Computed values

At the r2SCAN+SOC level, HgNaSbS₄ (space group I4̄) shows a mean electron effective mass of 0.43 m_e.
According to r2SCAN+rVV10, CaPbCdO2Br2 (space group Cm) has a mean electron effective mass of 0.67 m_e.
According to MACE-MPA-0 (machine-learned potential), CsNa4CuO2Se (space group P4/mmm) has a shear modulus (Hill average) of 15.93 GPa, a Young's modulus (Hill average) of 41.40 GPa, an elastic constant C11 of 52.69 GPa, an elastic constant C12 of 30.63 GPa, an elastic constant C13 of 14.33 GPa and an elastic constant C33 of 87.75 GPa.
At the PBEsol level, Sn₃Si₅GeC₃ (space group Cm) ((001)-plane biaxial strain: +3%) shows a lowest optical phonon at the zone centre (negative if imaginary) of 94.74 cm⁻¹.
According to DD-RSH-CAM, double perovskite InAgCs₂F₆ has a computed band gap of 7.47 eV.
At the PBEsol level, V4GaSi (space group P4/mmm) shows a bulk modulus of 189 GPa.
At the r2SCAN level, CuPd₂Zn (space group Fm3̄m) ((110)-plane biaxial strain: -0.8%) shows a density of states within about 0.2 eV of the Fermi level of 0.160 states/eV per atom, a mean Fermi velocity of 10.21 10⁵ m/s, an energy relative to the unstrained cell of 1.601 meV/atom and a mean in-plane stress, positive in tension of -2.446 GPa.
According to r2SCAN, GdLi₃As₂ (space group P3̄m1) (remark: without LO-TO splitting) has a highest zone-center phonon frequency of 440 cm-1.
According to PBEsol, CoPd5 (space group P-62m) (remark: without LO-TO splitting) has a highest zone-center phonon frequency of 233 cm-1.
According to PET-OMAD-S (machine-learned potential), Cu7Si (space group Fm-3m) (-1% uniaxial strain along [110]) has an energy relative to the unstrained cell of 0.515 meV/atom and a uniaxial stress, positive in tension of -1.470 GPa.
At the EAM (force field) level, Ag₅Au₂ (space group C2/m) shows a bulk modulus of 111 GPa.
According to r2SCAN, Zr2VSi2 (space group P4/mbm) (on the lattice of Nb2VSi2) has a mean distance to the nearest neighbour of 2.459 Å and a mean distance from the Zr site to its 6 nearest neighbours of 2.622 Å.
According to SevenNet-0 (machine-learned potential), Sn₂Ag₂LaSr (space group P3̄m1) has a shear modulus (Hill average) of 18.51 GPa, a Young's modulus (Hill average) of 49.08 GPa, an elastic constant C11 of 94.37 GPa, an elastic constant C12 of 45.17 GPa, an elastic constant C13 of 33.55 GPa and an elastic constant C33 of 46.20 GPa.
According to HSE06+BSE, Ga₂Ba₂O₅ (space group C2/m) has a refractive index at 589 nm with excitons of 2.039.
At the HLE17 level, Mg3ZnO4 (space group P-6m2) (+0.75% biaxial strain in the (0001) plane) shows a computed smallest direct gap of 4.029 eV.
At the PET-OMat-S (machine-learned potential) level, Ag₄Ge₂S₄TeSe (space group Cm) shows a shear modulus (Hill average) of 14.21 GPa, a Young's modulus (Hill average) of 38.75 GPa, a highest zone-centre vibration of the computed cell of 374.5 cm⁻¹, an energy of mixing from Ag2GeS2Se and Ag2GeS2Te in the Cmc21 structure of 2.827 meV/atom, a Poisson's ratio (Hill average) of 0.363 and a longitudinal speed of sound in a polycrystal of 3.623 km/s.
At the PBEsol level, Al₂SSe₂ (space group Imm2) shows a formation energy of -0.88 eV/atom.
According to r2SCAN+D3(BJ), LaKCs₂I₆ (space group Fm3̄m) has a formation energy of -1.96 eV/atom.
At the SevenNet-0 (machine-learned potential) level, Al₂Ga₂PAs₃ (space group R3m) (remark: without LO-TO splitting) shows a highest zone-center phonon frequency of 345 cm-1.
According to r2SCAN, Zn₅Mg₃S₇Se (space group P3m1) has a formation energy of -1.21 eV/atom.
At the r2SCAN level, Cu2ZrP2 (space group P-3m1) shows an elastic constant C33 of 241.2 GPa, an elastic constant C44 of 54.09 GPa, a Poisson's ratio (Hill average) of 0.288, a longitudinal speed of sound in a polycrystal of 6.167 km/s, a transverse speed of sound in a polycrystal of 3.365 km/s and an elastic Debye temperature of 449.0 K.
According to r2SCAN, Au₂SrBa₃O₄Cl₂ (space group Cm) has a volume of 25.0 Å³/atom.
At the HSE06 level, TiPtCu4 (space group F-43m) shows a density of states within about 0.2 eV of the Fermi level of 0.246 states/eV per atom.
At the LDA level, AgAu₂In₂ (space group P3̄m1) shows a density of states within about 0.2 eV of the Fermi level of 0.270 states/eV per atom.
According to WC, Ba₂Ga₃Si₃In₂ (space group C2) has a density of states within about 0.4 eV of the Fermi level of 0.336 states/eV per atom.
According to HISS, CoBa₂O₃ (space group Immm) has a net magnetic moment of 0.17 μB/atom.
According to MEAM (force field), Pt2Mo-type VNi2 (space group Immm) (-2.4% biaxial strain in the (001) plane, other dimensions held) (remark: doubtful: it relaxed to a cell whose proportions differ from the given one's by over 8%) has a lowest optical phonon at the zone centre (negative if imaginary) of 229.6 cm⁻¹.
At the LDA level, Al₂NP (space group R3m) ((0001)-plane biaxial strain: -1.5%) shows an energy relative to the unstrained cell of 4.527 meV/atom and a mean in-plane stress, positive in tension of -3.441 GPa.
According to r2SCAN, SrSn2S3 (space group P-3m1) has a formation energy of -1.05 eV/atom.
According to r2SCAN+SOC, Ga₂ScLa (space group P4/mmm) has a volume of 22.4 Å³/atom.
At the rVV10 level, Ga₂InTeSe₂ (space group P3m1) ((0001)-plane biaxial strain: +1.2%) shows an energy relative to the unstrained cell of 1.992 meV/atom and a mean in-plane stress, positive in tension of 0.892 GPa.
According to SCAN, AlZnCuPd (space group P4mm) has a formation energy of -0.54 eV/atom.